Relaxed structures from a DFT study of these cases:
- N on O's site with added H near the interface of amorphous Al2O3 on amorphous InGaZnO4
- N on O's site near the interface of amorphous Al2O3 on amorphous InGaZnO4

They can include metastable forms and reference structures, such as a clean host or a free molecule. Learned potentials proposed many of the starting structures, and made any amorphous part.

A periodic cell (Al52Ga20HIn20NO157Zn20), relaxed in r2SCAN:
271
Lattice="11 0 0 0 11 0 0 0 25.6374" pbc="T T T"
Ga 8.298 3.733 0.327
O 7.586 9.472 0.251
O 0.282 9.914 0.269
In 2.581 3.95 0.508
Zn 6.926 0.236 0.692
Zn 3.556 0.537 0.694
O 5.715 7.185 0.67
Ga 5.708 5.3 1.078
O 8.98 5.316 1.082
In 3.587 7.511 1.104
O 1.399 7.713 1.145
In 9.421 9.084 1.092
O 5.871 3.221 1.193
In 10.957 6.136 1.159
O 3.854 5.379 1.342
O 3.099 2.204 1.649
O 9.08 2.654 1.634
O 3.359 9.811 1.612
Zn 10.988 2.891 1.665
O 0.408 0.968 1.771
Zn 1.484 9.636 1.855
O 0.933 4.478 2.188
O 5.832 0.287 2.36
O 8.82 10.567 2.539
Ga 5.821 2.109 2.593
O 9.677 7.515 2.553
O 6.422 5.56 2.863
Zn 8.469 5.786 2.94
Ga 10.395 0.293 3.139
O 4.332 7.707 3.103
Ga 2.869 2.027 3.445
Zn 8.88 2.846 3.543
O 0.432 9.716 3.512
In 4.309 9.887 3.5
O 1.127 6.721 3.737
O 7.168 2.084 3.865
O 4.619 2.685 3.91
Zn 5.001 4.704 3.951
Ga 1.354 4.874 3.98
Ga 10.784 7.957 3.981
O 2.947 0.373 4.184
O 9.377 4.547 4.242
In 7.439 10.934 4.223
O 1.634 2.999 4.345
Zn 2.951 7.112 4.346
In 6.091 7.348 4.278
O 10.102 1.446 4.54
O 6.07 9.413 4.476
O 3.223 5.16 4.579
Zn 1.634 10.188 5.035
O 7.954 6.91 5.051
O 3.006 8.856 5.152
Ga 5.762 2.442 5.517
O 6.192 4.262 5.516
Zn 0.15 2.891 5.648
O 8.797 10.094 5.607
O 10.694 8.114 5.775
O 0.861 4.888 5.911
O 6.659 0.946 6.033
In 8.346 4.994 5.965
O 5.004 6.833 6.036
In 2.805 4.058 6.396
O 4.189 2.389 6.623
In 9.81 0.524 6.673
Zn 0.33 6.531 6.746
In 8.721 8.243 6.665
O 0.877 10.754 6.73
In 3.943 8.324 6.962
Zn 2.786 0.928 7.085
O 9.754 2.633 7.055
O 1.539 2.519 7.167
Zn 5.692 5.391 7.214
O 4.187 10.428 7.34
O 9.445 6.266 7.388
O 1.803 7.66 7.606
O 7.453 4.395 7.766
O 7.019 8.819 7.79
Ga 0.838 9.259 7.839
In 6.421 10.844 7.75
O 4.02 4.551 8.091
O 8.475 0.416 8.346
In 8.085 2.557 8.546
O 10.14 8.931 8.483
Ga 4.423 2.704 8.584
O 6.07 1.891 8.717
In 0.242 3.091 8.745
Zn 8.504 5.534 8.996
O 5.929 6.195 9.018
O 3.329 1.191 9.124
O 4.2 8.348 9.08
Ga 3.889 10.236 9.244
O 1.948 9.77 9.321
O 10.952 1.124 9.416
O 9.463 3.864 9.637
Zn 2.198 7.68 9.611
In 6.316 8.164 9.664
Ga 4.555 5.381 9.921
O 5.698 10.41 9.863
Zn 1.631 0.537 10.046
O 1.651 3.975 9.971
Ga 9.971 7.941 10.061
O 8.302 7.098 10.175
In 9.404 0.177 10.373
O 4.495 3.503 10.41
O 0.463 6.971 10.424
Zn 6.079 1.287 10.632
O 7.992 1.703 10.646
O 3.157 6.416 10.706
Ga 2.78 3.046 11.142
O 9.749 9.36 11.275
O 2.165 1.408 11.648
In 1.219 5.389 11.642
In 9.24 3.01 11.676
O 5.512 5.987 11.652
O 3.375 9.338 11.812
Zn 7.548 6.341 11.913
Ga 4.237 7.469 11.937
O 5.882 8.488 11.996
O 5.224 1.223 12.323
O 0.056 3.657 12.285
O 8.239 4.654 12.411
Zn 4.994 10.319 12.433
O 10.114 1.018 12.454
O 2.88 4.256 12.524
Zn 4.785 4.437 12.575
Ga 0.903 1.232 12.955
Ga 9.782 8.92 13.078
O 8.286 7.767 13.195
Ga 2.266 9.071 13.288
O 0.514 8.243 13.44
O 3.271 7.324 13.487
O 7.817 2.169 13.704
O 0.58 5.599 13.695
Ga 5.933 2.095 13.773
Ga 6.669 8.402 13.807
O 1.489 10.721 13.844
N 5.888 3.957 14.008
Al 7.83 4.072 14.025
Al 0.077 3.963 14.093
O 6.228 10.149 14.113
H 3.646 5.468 14.335
O 0.852 2.374 14.358
O 9.497 9.998 14.531
Al 0.57 6.979 14.709
In 9.294 1.113 14.771
O 9.448 3.711 14.841
O 7.562 5.565 15.061
O 3.052 9.216 15.09
O 3.966 5.622 15.247
O 5.662 7.452 15.169
Al 5.786 5.307 15.32
Al 3.621 7.525 15.334
O 5.325 1.436 15.439
Al 1.875 10.429 15.594
O 10.134 7.269 15.672
Al 6.187 10.9 15.71
O 1.936 6.763 15.769
O 2.996 3.372 15.862
Al 9.751 9.025 16.022
Al 1.354 2.459 16.105
O 0.619 4.223 16.051
Al 2.303 4.999 16.139
O 7.834 0.326 16.23
Al 8.55 6.53 16.194
O 2.215 0.951 16.317
O 8.084 8.333 16.279
Al 4.546 2.755 16.433
O 0.411 9.68 16.365
O 10.493 1.849 16.524
Al 9.769 3.555 16.698
O 5.66 4.16 16.755
O 5.488 9.681 16.77
Al 6.432 8.113 16.919
O 8.003 2.86 17.238
O 8.99 5.135 17.232
O 3.957 7.619 17.284
O 6.859 6.379 17.402
Al 7.226 4.441 17.589
O 2.709 10.132 17.735
Al 7.867 1.19 17.779
O 2.471 5.183 17.882
Al 4.17 9.28 17.863
O 4.255 1.936 17.953
O 1.514 2.555 18.071
Al 0.953 9.568 18.076
Al 2.609 1.02 18.163
Al 2.713 6.85 18.346
O 10.309 3.493 18.529
O 6.449 0.524 18.628
O 1.356 7.929 18.554
O 10.175 9.089 18.593
Al 10.858 1.77 18.658
Al 1.133 4.263 18.718
O 6.7 8.487 18.708
O 0.84 0.188 18.843
O 9.28 0.826 18.781
O 0.124 5.723 18.967
Al 9.439 5.027 19.228
Al 7.224 6.806 19.18
O 7.463 4.723 19.345
Al 10.693 7.43 19.305
O 8.954 6.832 19.375
Al 5.095 1.506 19.483
O 4.532 9.326 19.647
Al 9.463 10.306 19.67
Al 6.364 9.96 19.78
O 3.312 0.872 19.91
O 3.45 6.719 19.952
O 1.898 4.203 20.381
O 5.948 6.38 20.357
O 0.443 1.908 20.462
O 5.977 2.786 20.469
O 7.972 10.155 20.51
Al 0.965 0.189 20.732
Al 6.167 4.612 20.784
Al 4.839 7.749 20.752
O 5.556 0.337 20.881
O 2.051 9.743 20.873
O 9.759 4.694 20.966
O 0.102 7.483 21.034
Al 3.743 10.455 20.962
Al 2.952 5.458 21.081
O 10.421 10.385 21.107
Al 1.299 2.968 21.514
O 6.19 8.759 21.476
O 4.385 4.567 21.655
Al 6.591 1.644 21.827
Al 0.047 5.773 21.823
Al 1.658 8.162 21.798
O 3.608 8.223 22.024
Al 7.582 9.6 22.141
O 1.819 6.264 22.168
O 8.26 2.325 22.265
O 7.188 4.844 22.313
Al 8.866 4.173 22.407
O 0.999 0.471 22.55
O 2.701 2.444 22.533
O 0.433 3.958 22.656
O 3.864 10.913 22.776
Al 4.151 3.364 22.934
Al 10.602 10.241 22.891
O 6.982 0.09 23.012
O 9.054 9.071 23.005
O 5.611 2.382 23.144
O 9.795 5.932 23.117
Al 2.471 0.84 23.329
O 0.766 8.86 23.3
O 5.029 6.43 23.63
Al 6.584 5.752 23.718
Al 4.153 7.903 23.652
Al 9.285 7.458 23.781
Al 5.35 10.822 23.753
Al 8.704 1.71 23.886
O 9.999 0.523 24.21
O 9.311 3.527 24.22
O 7.586 7.157 24.209
Al 0.097 3.93 24.349
O 5.371 9.117 24.267
O 4.072 3.478 24.704
O 2.839 8.051 24.787
O 2.146 0.529 24.991
Al 5.72 2.639 25.037
Al 1.052 8.399 25.033
O 6.698 4.597 25.105
O 5.197 0.804 25.241
O 7.505 1.939 25.197
O 1.008 5.145 25.218
Al 6.571 8.218 25.216
O 10.27 7.668 25.25
O 0.579 2.575 25.371
Al 0.441 0.744 25.532

A periodic cell (Al52Ga20HIn20NO157Zn20), relaxed in r2SCAN:
271
Lattice="11 0 0 0 11 0 0 0 25.6374" pbc="T T T"
O 7.597 9.491 0.231
Ga 8.304 3.74 0.321
O 0.29 9.921 0.254
In 2.585 3.941 0.502
Zn 6.913 0.25 0.643
Zn 3.577 0.524 0.664
O 5.724 7.192 0.661
Ga 5.707 5.302 1.09
O 8.989 5.314 1.091
In 3.592 7.511 1.081
O 1.403 7.716 1.128
In 9.426 9.089 1.087
O 5.868 3.22 1.179
In 10.967 6.137 1.164
O 3.852 5.386 1.312
O 3.096 2.186 1.625
O 9.073 2.646 1.623
O 3.364 9.786 1.571
Zn 10.975 2.879 1.653
O 0.413 0.961 1.766
Zn 1.49 9.635 1.85
O 0.939 4.449 2.174
O 5.787 0.271 2.284
O 9.67 7.513 2.541
Ga 5.819 2.083 2.567
O 8.844 10.546 2.559
O 6.413 5.543 2.877
Zn 8.467 5.776 2.954
Ga 10.417 0.285 3.149
O 4.34 7.69 3.093
Ga 2.867 1.992 3.422
Zn 8.857 2.819 3.537
O 0.441 9.695 3.511
In 4.338 9.87 3.452
O 1.096 6.69 3.69
O 7.167 2.009 3.833
O 4.616 2.649 3.885
Zn 5.017 4.664 3.995
Ga 1.357 4.841 3.962
Ga 10.772 7.941 3.975
O 2.935 0.317 4.119
In 7.477 10.895 4.242
O 9.331 4.511 4.259
Zn 2.913 7.096 4.273
In 6.074 7.314 4.312
O 1.654 2.965 4.355
O 6.088 9.385 4.439
O 10.101 1.425 4.556
O 3.222 5.158 4.557
O 7.958 6.887 5.042
Zn 1.655 10.147 5.032
O 3.015 8.802 5.141
Ga 5.718 2.362 5.512
O 6.183 4.168 5.538
Zn 0.104 2.884 5.649
O 8.808 10.065 5.661
O 10.697 8.069 5.772
O 0.832 4.847 5.863
O 6.641 0.879 6.015
In 8.265 4.962 5.969
O 5.093 6.774 6.132
In 2.775 3.979 6.342
O 4.114 2.258 6.555
In 9.827 0.491 6.734
Zn 0.307 6.468 6.732
In 8.73 8.197 6.681
O 0.899 10.69 6.743
In 3.917 8.243 6.948
Zn 2.724 0.862 7.092
O 9.7 2.602 7.079
O 1.468 2.487 7.178
O 4.196 10.339 7.343
Zn 5.629 5.342 7.401
O 9.429 6.214 7.391
O 1.794 7.583 7.601
In 6.394 10.775 7.734
O 7.405 4.417 7.81
O 7.024 8.75 7.831
Ga 0.838 9.184 7.855
O 3.963 4.452 8.001
O 8.425 0.378 8.363
In 8.032 2.538 8.533
Ga 4.352 2.668 8.519
O 10.133 8.875 8.49
O 6.018 1.847 8.626
In 0.207 3.048 8.788
Zn 8.526 5.503 9.029
O 3.297 1.121 9.087
O 4.195 8.254 9.063
Ga 3.859 10.147 9.233
O 5.907 6.03 9.327
O 1.943 9.698 9.328
O 10.909 1.048 9.38
Zn 2.25 7.533 9.584
O 9.408 3.811 9.674
In 6.291 8.076 9.67
O 5.643 10.351 9.914
Zn 1.607 0.489 10.004
O 1.623 3.903 10.026
Ga 9.969 7.913 10.092
O 8.309 7.039 10.244
In 9.342 0.168 10.378
O 4.485 3.353 10.38
Ga 4.676 5.215 10.398
O 0.467 6.929 10.412
Zn 5.975 1.317 10.53
O 7.903 1.676 10.645
O 3.173 6.337 10.784
Ga 2.812 2.997 11.18
O 9.728 9.355 11.285
O 2.102 1.375 11.613
In 1.167 5.328 11.633
In 9.063 3.007 11.743
O 3.4 9.277 11.78
Zn 7.501 6.299 11.995
Ga 4.2 7.4 12.014
O 5.908 8.337 11.97
O 5.366 5.807 12.101
O 5.119 1.143 12.218
Zn 5.073 10.223 12.228
O 10.877 3.691 12.293
O 10.052 1.002 12.48
O 7.921 4.543 12.521
O 2.785 4.182 12.567
Ga 0.854 1.227 12.923
Ga 9.789 8.947 13.099
O 8.327 7.744 13.235
Ga 2.284 9.092 13.265
O 0.52 8.278 13.427
Zn 4.362 4.682 13.519
O 3.2 7.351 13.526
Ga 5.855 2.046 13.574
O 7.733 2.121 13.669
O 0.512 5.616 13.665
Ga 6.699 8.378 13.785
O 1.497 10.735 13.812
O 6.285 10.14 14.002
Al 0.001 3.986 14.086
Al 7.625 4.012 14.192
O 0.795 2.388 14.314
N 5.705 3.64 14.5
O 9.522 10.016 14.574
In 9.303 1.139 14.721
Al 0.59 6.995 14.667
O 9.36 3.686 14.863
O 7.472 5.606 15.089
O 3.114 9.274 15.073
O 5.732 7.618 15.245
H 4.065 0.923 15.345
O 5.019 1.189 15.302
Al 3.606 7.535 15.333
O 4.092 5.752 15.402
Al 1.903 10.454 15.552
Al 6.2 10.839 15.603
O 10.169 7.287 15.659
O 3.035 3.441 15.751
Al 5.816 5.743 15.845
O 1.926 6.816 15.757
Al 1.408 2.523 16.023
O 0.629 4.252 15.993
O 7.753 0.445 16.14
O 2.362 1.021 16.144
Al 2.426 5.087 16.057
Al 8.585 6.566 16.141
Al 9.833 9.041 16.065
Al 4.721 3.033 16.206
O 8.165 8.385 16.317
O 0.479 9.725 16.348
O 10.538 1.863 16.517
Al 9.815 3.581 16.683
O 5.525 9.764 16.795
O 5.7 4.316 17.008
Al 6.53 8.274 16.965
O 8.975 5.171 17.215
O 8.047 2.868 17.256
O 3.945 7.705 17.296
O 6.802 6.495 17.366
Al 7.888 1.195 17.742
O 4.412 2.054 17.748
Al 7.308 4.403 17.679
O 2.745 10.259 17.681
O 2.498 5.224 17.828
Al 4.172 9.349 17.854
Al 2.783 1.159 18.016
O 1.582 2.575 17.982
Al 1.007 9.639 18.058
Al 2.726 6.887 18.325
O 10.371 3.538 18.492
O 1.401 8.009 18.55
O 10.186 9.122 18.505
O 6.496 0.556 18.612
Al 10.903 1.785 18.586
O 9.304 0.841 18.724
Al 1.176 4.306 18.655
O 6.771 8.564 18.734
O 0.82 0.206 18.84
O 0.164 5.784 18.901
Al 9.5 5.095 19.218
Al 7.255 6.862 19.186
O 8.993 6.893 19.339
Al 10.736 7.486 19.265
Al 5.176 1.616 19.362
O 7.529 4.822 19.373
O 4.559 9.396 19.628
Al 9.495 10.332 19.627
O 3.435 0.989 19.747
Al 6.392 10.031 19.793
O 3.467 6.762 19.929
O 1.913 4.248 20.337
O 5.967 6.449 20.349
O 0.474 1.953 20.411
O 6.032 2.868 20.407
O 8.01 10.217 20.503
Al 0.952 0.232 20.705
Al 4.842 7.815 20.739
O 5.586 0.432 20.842
Al 6.18 4.681 20.789
O 2.121 9.852 20.849
O 9.812 4.745 20.942
Al 3.796 10.61 20.88
O 0.154 7.535 20.993
Al 2.967 5.501 21.054
O 10.446 10.378 21.078
Al 1.307 3.017 21.477
O 6.197 8.841 21.459
O 4.401 4.607 21.629
Al 6.612 1.713 21.789
Al 0.078 5.83 21.814
Al 1.702 8.225 21.774
O 3.611 8.226 22.016
Al 7.609 9.652 22.128
O 8.287 2.371 22.236
O 1.836 6.292 22.153
O 7.218 4.892 22.302
Al 8.905 4.224 22.39
O 0.988 0.522 22.523
O 2.714 2.471 22.482
O 0.443 3.981 22.644
O 3.885 10.973 22.717
Al 4.155 3.4 22.909
Al 10.614 10.268 22.872
O 6.999 0.136 22.991
O 9.068 9.097 22.988
O 5.636 2.451 23.103
O 9.803 5.976 23.082
Al 2.474 0.868 23.295
O 0.791 8.899 23.276
O 5.046 6.446 23.618
Al 4.158 7.91 23.64
Al 6.601 5.769 23.724
Al 5.36 10.839 23.709
Al 9.287 7.487 23.773
Al 8.712 1.737 23.859
O 10.003 0.541 24.189
O 9.325 3.557 24.206
O 7.595 7.178 24.207
O 5.374 9.139 24.247
Al 0.114 3.929 24.34
O 4.067 3.489 24.678
O 2.84 8.052 24.766
O 2.157 0.532 24.956
Al 5.725 2.667 25.01
Al 1.059 8.41 25.016
O 6.703 4.609 25.102
O 5.199 0.83 25.186
O 7.511 1.963 25.169
O 1.011 5.147 25.215
O 10.281 7.681 25.233
Al 6.571 8.237 25.209
O 0.588 2.572 25.36
Al 0.455 0.744 25.519

A periodic cell (Al52Ga20HIn20NO157Zn20, charge +2), relaxed in r2SCAN:
271
Lattice="11 0 0 0 11 0 0 0 25.6374" pbc="T T T"
O 7.562 9.484 0.215
O 0.261 9.916 0.248
Ga 8.28 3.757 0.319
In 2.564 3.938 0.497
Zn 6.939 0.258 0.653
Zn 3.541 0.515 0.657
O 5.686 7.191 0.657
In 9.393 9.074 1.047
Ga 5.68 5.303 1.081
O 8.961 5.319 1.126
In 3.559 7.502 1.07
O 1.373 7.714 1.14
O 5.846 3.222 1.174
In 10.938 6.138 1.176
O 3.825 5.378 1.323
O 3.09 2.178 1.631
O 9.065 2.645 1.602
Zn 10.964 2.889 1.631
O 3.327 9.796 1.589
O 0.413 0.97 1.746
Zn 1.449 9.63 1.844
O 0.924 4.45 2.185
O 5.811 0.249 2.341
O 9.622 7.543 2.546
O 8.784 10.593 2.453
Ga 5.764 2.087 2.55
O 6.375 5.541 2.877
Zn 8.44 5.804 2.979
Ga 10.358 0.294 3.068
O 4.279 7.682 3.094
Ga 2.825 1.985 3.418
Zn 8.801 2.865 3.487
O 0.383 9.72 3.509
In 4.265 9.857 3.472
O 1.003 6.688 3.72
O 7.124 2.051 3.813
O 4.574 2.652 3.882
Zn 4.973 4.656 3.967
Ga 1.331 4.847 3.967
Ga 10.707 7.98 3.984
In 7.352 10.869 4.091
O 2.901 0.329 4.166
Zn 2.824 7.107 4.221
O 9.332 4.499 4.292
In 6 7.283 4.306
O 1.65 2.98 4.38
O 10.091 1.449 4.481
O 5.991 9.354 4.499
O 3.197 5.185 4.563
O 7.913 6.851 4.981
Zn 1.589 10.173 5.034
O 2.921 8.793 5.136
O 8.741 9.985 5.44
Ga 5.719 2.362 5.465
O 6.152 4.175 5.537
Zn 0.068 2.944 5.619
O 10.648 8.095 5.801
O 6.62 0.852 5.935
O 0.832 4.849 5.897
In 8.204 4.946 5.964
O 5.128 6.785 6.213
In 2.785 3.958 6.322
In 9.74 0.49 6.41
O 4.138 2.231 6.563
In 8.637 8.17 6.563
Zn 0.247 6.466 6.705
O 0.805 10.696 6.752
In 3.853 8.226 6.905
O 9.71 2.567 7.047
Zn 2.718 0.867 7.073
O 1.469 2.453 7.16
O 4.135 10.324 7.316
O 9.366 6.24 7.382
Zn 5.606 5.318 7.462
O 1.737 7.584 7.618
In 6.325 10.738 7.618
O 7.377 4.397 7.833
O 7.043 8.748 7.822
Ga 0.832 9.206 7.877
O 3.956 4.427 7.985
O 8.43 0.35 8.084
In 8.04 2.489 8.484
Ga 4.397 2.643 8.5
O 6.052 1.766 8.632
In 0.211 3.013 8.726
O 10.156 9.001 8.669
Zn 8.513 5.478 9.044
O 4.135 8.223 9.042
O 3.278 1.123 9.118
Ga 3.829 10.16 9.205
O 1.932 9.745 9.344
O 5.977 5.974 9.539
Zn 2.35 7.374 9.524
O 9.397 3.734 9.646
In 6.24 8.053 9.623
O 5.648 10.25 9.825
O 10.81 1.245 9.868
In 9.335 10.768 9.866
O 1.604 3.827 10.045
Zn 1.553 0.475 10.085
O 8.417 7.052 10.225
Ga 10.089 7.865 10.197
O 4.512 3.288 10.338
O 0.613 6.891 10.42
Zn 6.099 1.096 10.514
O 8.042 1.341 10.58
Ga 4.824 5.072 10.644
O 3.384 6.311 10.889
Ga 2.858 2.88 11.098
O 9.856 9.368 11.325
In 9.454 2.521 11.522
In 1.258 5.284 11.631
O 2.162 1.306 11.7
O 3.422 9.385 11.915
Zn 7.554 6.464 11.951
Ga 4.111 7.586 12.023
O 5.935 7.933 11.984
O 5.186 1.289 12.173
O 10.754 3.871 12.327
H 9.422 4.774 12.341
O 5.806 5.165 12.307
O 2.846 4.125 12.449
O 8.428 4.781 12.402
Zn 4.747 10.533 12.636
O 10.184 1.032 12.859
Ga 1.011 1.222 13.114
O 8.328 7.89 13.226
Ga 9.813 9.062 13.156
Ga 2.258 9.106 13.403
Ga 5.941 2.295 13.466
N 5.841 4.249 13.522
O 0.533 8.31 13.458
O 3.207 7.344 13.559
O 7.784 2.351 13.708
O 0.727 5.632 13.695
Ga 6.671 8.44 13.756
Zn 3.887 4.439 13.946
Al 7.889 4.183 14.017
O 6.164 10.194 13.974
O 1.615 10.763 13.985
Al 0.104 4.049 14.13
O 1.064 2.58 14.296
Al 0.648 7.025 14.697
O 9.523 10.015 14.681
In 9.277 1.145 14.806
O 9.48 3.845 14.87
O 7.557 5.678 14.984
O 3.205 9.279 15.109
O 5.322 1.599 15.172
O 5.738 7.632 15.198
Al 3.649 7.552 15.383
O 4.101 5.769 15.456
Al 6.133 0.026 15.561
O 3.131 3.51 15.722
Al 5.87 5.755 15.691
O 10.216 7.285 15.664
Al 2.053 10.473 15.737
O 1.962 6.868 15.822
Al 1.399 2.555 16.076
O 0.709 4.31 16.07
Al 8.643 6.569 16.11
O 7.748 0.43 16.15
Al 2.416 5.143 16.171
Al 9.871 9.033 16.156
O 2.338 1.092 16.286
O 10.567 1.924 16.44
Al 4.627 2.783 16.366
O 8.187 8.325 16.368
O 0.544 9.701 16.375
O 5.843 4.101 16.533
Al 9.808 3.602 16.7
O 5.532 9.83 16.724
Al 6.508 8.278 16.907
O 8.941 5.174 17.189
O 8.092 2.845 17.252
O 6.677 6.407 17.299
O 3.987 7.726 17.32
Al 7.277 4.378 17.57
O 2.764 10.224 17.65
Al 7.877 1.182 17.759
O 4.35 2.011 17.893
O 2.531 5.25 17.915
Al 4.237 9.378 17.853
O 1.564 2.639 18.037
Al 2.666 1.127 18.144
Al 1.019 9.624 18.091
Al 2.758 6.933 18.371
O 10.332 3.54 18.5
O 10.179 9.13 18.474
O 6.481 0.552 18.633
Al 10.893 1.817 18.648
O 1.391 7.999 18.592
O 9.33 0.82 18.697
Al 1.148 4.345 18.688
O 6.693 8.528 18.683
O 0.899 0.253 18.812
O 0.104 5.787 18.861
Al 7.182 6.814 19.127
Al 9.439 5.091 19.203
O 7.439 4.788 19.287
O 8.927 6.886 19.293
Al 10.693 7.472 19.261
Al 5.148 1.559 19.467
O 4.541 9.395 19.636
Al 9.469 10.316 19.624
O 3.377 0.947 19.847
Al 6.371 9.993 19.804
O 3.458 6.772 19.977
O 5.943 6.423 20.343
O 0.447 1.95 20.431
O 6.01 2.839 20.447
O 1.853 4.279 20.374
O 7.993 10.184 20.491
Al 0.96 0.231 20.717
Al 6.148 4.658 20.792
Al 4.837 7.794 20.763
O 2.074 9.813 20.836
O 5.577 0.393 20.874
O 9.757 4.753 20.924
Al 3.763 10.533 20.94
O 0.103 7.514 20.987
Al 2.942 5.504 21.088
O 10.442 10.38 21.051
O 6.194 8.816 21.446
Al 1.273 3.022 21.499
O 4.371 4.589 21.633
Al 6.606 1.692 21.827
Al 0.042 5.822 21.812
Al 1.662 8.212 21.774
O 3.599 8.277 22.017
Al 7.59 9.64 22.133
O 1.806 6.312 22.17
O 8.275 2.365 22.252
O 7.187 4.879 22.297
Al 8.881 4.228 22.394
O 0.978 0.51 22.521
O 2.675 2.484 22.504
O 0.386 3.991 22.642
O 3.862 10.973 22.746
Al 4.135 3.389 22.92
Al 10.594 10.263 22.862
O 6.981 0.121 23.001
O 9.056 9.096 22.98
O 5.607 2.425 23.124
O 9.764 5.965 23.078
Al 2.453 0.875 23.305
O 0.762 8.893 23.271
O 5.016 6.455 23.588
Al 4.128 7.92 23.641
Al 6.569 5.771 23.712
Al 5.342 10.843 23.735
Al 9.259 7.481 23.763
Al 8.707 1.746 23.876
O 9.992 0.543 24.185
O 9.301 3.564 24.225
O 7.565 7.181 24.195
O 5.343 9.138 24.248
Al 0.087 3.942 24.346
O 4.05 3.486 24.687
O 2.808 8.048 24.768
O 2.132 0.524 24.958
Al 5.704 2.656 25.019
Al 1.028 8.403 25.011
O 6.681 4.62 25.103
O 5.188 0.82 25.225
O 7.492 1.96 25.176
O 0.985 5.154 25.226
O 10.257 7.666 25.224
Al 6.538 8.232 25.203
O 0.581 2.577 25.346
Al 0.432 0.743 25.504
